PbCaNb₂O₆ (P4/mmm, no. 123) by PBEsol -> N(E) within ~0.2 eV of E_F 0.334 states/eV per atom
Co₃Ni₃Cd₂C₂ (P4mm, no. 99), (110)-plane biaxial strain: +1.5% by PBE -> N(E) within ~0.2 eV of E_F 0.807 states/eV per atom, spin polarization P close to the Fermi level 12.87 %, largest atomic spin magnetic moment 0.443 Bohr magnetons, ΔE vs. the undeformed cell 4.610 meV per atom, average in-plane stress (tensile positive) 4.296 GPa
Ga4Sb3P (P-43m) by PBEsol (remark: doubtful) -> N(E) within ~0.2 eV of E_F 0.020 states/eV per atom
Mn₂NiAuBi₂ (R3m, no. 160) by revPBE -> N(E) within ~0.2 eV of E_F 0.226 states/eV per atom, spin polarization P close to the Fermi level 57.36 %, largest atomic spin magnetic moment 4.015 Bohr magnetons
TaW₃ (Cmmm, no. 65) by PBE -> N(E) within ~0.2 eV of E_F 0.374 states/eV per atom, Fermi velocity averaged over the Fermi surface 7.445 10⁵ m/s
rhombohedral Cr₂Se₃ by PBEsol (remark: doubtful) -> N(E) within ~0.2 eV of E_F 0.198 states/eV per atom, spin polarization P close to the Fermi level 98.77 %
face-centered cubic Pd by PBE -> N(E) within ~0.2 eV of E_F 2.103 states/eV per atom, Fermi velocity averaged over the Fermi surface 2.966 10⁵ m/s, arithmetic mean of the Voigt and Reuss shear moduli 48.80 GPa, VRH Young's modulus 133.4 GPa, elastic tensor component C11 201.9 GPa, elastic tensor component C12 148.9 GPa [measured: shear modulus 43 GPa (polycrystal, coarse-grained, fully dense), Young's modulus 123 GPa (polycrystal, 293 K), C11 226.2 GPa (280 K), C12 176 GPa (fcc, 298 K)]
TaMoSSe3 (P3m1), -1% biaxial strain in the (0001) plane by LDA -> N(E) within ~0.2 eV of E_F 0.450 states/eV per atom
CdGeAs4P2 (P-6m2) by r2SCAN+rVV10 -> N(E) within ~0.2 eV of E_F 0.381 states/eV per atom
ZrTi₃Si₃Ge (Pm, no. 6), (010)-plane biaxial strain: -1.5% by PBEsol -> N(E) within ~0.2 eV of E_F 0.276 states/eV per atom, ΔE vs. the undeformed cell 6.236 meV per atom, average in-plane stress (tensile positive) -4.422 GPa
CoZnO₂ (P3m1, no. 156) by PBEsol (remark: not the ground state; doubtful: the average over energy may be far from the value at the Fermi level itself, and can even change the other way) -> N(E) within ~0.2 eV of E_F 0.571 states/eV per atom
BaLaSi₄ (P2/m, no. 10) by WC -> N(E) within ~0.2 eV of E_F 0.477 states/eV per atom
Mn3Ag2Al5 (P4/mmm) by LDA -> N(E) within ~0.2 eV of E_F 0.492 states/eV per atom, spin polarization P close to the Fermi level -30.22 %, largest atomic spin magnetic moment 2.171 Bohr magnetons
HfZrN₂ (P4/mmm, no. 123) by PBEsol -> N(E) within ~0.2 eV of E_F 0.300 states/eV per atom, Fermi velocity averaged over the Fermi surface 10.43 10⁵ m/s, arithmetic mean of the Voigt and Reuss shear moduli 167.3 GPa, VRH Young's modulus 417.8 GPa, elastic tensor component C11 496.7 GPa, elastic tensor component C12 234.8 GPa
Sn4SiGe3 (P3m1), +1.5% biaxial strain in the (0001) plane by LAK -> N(E) within ~0.2 eV of E_F 0.068 states/eV per atom
GeSb₂S₄ (R3̄m, no. 166) by rev-vdW-DF2 -> N(E) within ~0.2 eV of E_F 0.411 states/eV per atom, energy relative to the R3m phase 173.3 meV per atom
HfTaCrN3 (Imm2), on the lattice of HfTaNbN3 by PBE -> N(E) within ~0.2 eV of E_F 0.452 states/eV per atom, spin polarization P close to the Fermi level 10.98 %, largest atomic spin magnetic moment 2.252 Bohr magnetons
SrCuSnO₄ (I4mm, no. 107), using the CaCuSnO₄ cell parameters by WC (remark: doubtful) -> N(E) within ~0.2 eV of E_F 0.107 states/eV per atom
Si3Ge2Sn (P3m1), -2.4% biaxial strain in the (10-10) plane by PBEsol -> N(E) within ~0.2 eV of E_F 0.111 states/eV per atom, ΔE vs. the undeformed cell 12.41 meV per atom, average in-plane stress (tensile positive) -3.658 GPa
ZrNiSi₂ (Pmn2₁, no. 31), (001)-plane biaxial strain: -0.8% by PBE -> N(E) within ~0.2 eV of E_F 0.300 states/eV per atom, ΔE vs. the undeformed cell 1.785 meV per atom, average in-plane stress (tensile positive) -2.210 GPa
NbS2, sheet, +1.5% uniaxial strain in its plane, at right angles to a shortest lattice vector by LDA -> N(E) within ~0.2 eV of E_F 0.884 states/eV per atom
Ti₃NiSi₄ (Pm, no. 6) by PBE -> N(E) within ~0.2 eV of E_F 0.483 states/eV per atom
GaAlNAs (P3m1, no. 156), using the GaAlNP cell parameters by WC -> N(E) within ~0.2 eV of E_F 0.080 states/eV per atom
SnMoS₄ (P3m1, no. 156), pressure: 4 GPa by LDA -> N(E) within ~0.2 eV of E_F 0.200 states/eV per atom
HfMoN₂ (P6̄m2, no. 187) by r2SCAN -> N(E) within ~0.2 eV of E_F 0.603 states/eV per atom
W₃Fe (R3̄m, no. 166) by LDA -> N(E) within ~0.2 eV of E_F 0.850 states/eV per atom, Fermi velocity averaged over the Fermi surface 4.451 10⁵ m/s, spin polarization P close to the Fermi level 22.53 %, largest atomic spin magnetic moment 1.881 Bohr magnetons
TaNbC2 (P3m1), on the lattice of TaNbN2 by LAK -> N(E) within ~0.2 eV of E_F 0.614 states/eV per atom, Fermi velocity averaged over the Fermi surface 4.340 10⁵ m/s
TaWN₂ (Pmm2, no. 25) by LDA -> N(E) within ~0.2 eV of E_F 0.401 states/eV per atom, Fermi velocity averaged over the Fermi surface 4.943 10⁵ m/s
HfTiSSe3 (P3m1), +0.75% uniaxial strain along [11-20] by PBE+D3(BJ) (remark: doubtful) -> N(E) within ~0.2 eV of E_F 0.154 states/eV per atom
MnCoPdNi (Pmm2, no. 25), (010)-plane biaxial strain: +1% by PBE -> N(E) within ~0.2 eV of E_F 0.758 states/eV per atom, Fermi velocity averaged over the Fermi surface 2.877 10⁵ m/s, spin polarization P close to the Fermi level -60.49 %, largest atomic spin magnetic moment 3.646 Bohr magnetons, ΔE vs. the undeformed cell 1.358 meV per atom, average in-plane stress (tensile positive) 1.306 GPa
Mn₂AlSb (P2₁, no. 4), using the Mn₂AlAs cell parameters by PBEsol -> N(E) within ~0.2 eV of E_F 0.818 states/eV per atom, spin polarization P close to the Fermi level -6.44 %, largest atomic spin magnetic moment 1.860 Bohr magnetons
WNbS4 (P-6m2), +1% biaxial strain in the (0001) plane by GFN1-xTB (tight binding) -> N(E) within ~0.2 eV of E_F 0.761 states/eV per atom, ΔE vs. the undeformed cell 2.161 meV per atom, average in-plane stress (tensile positive) 1.826 GPa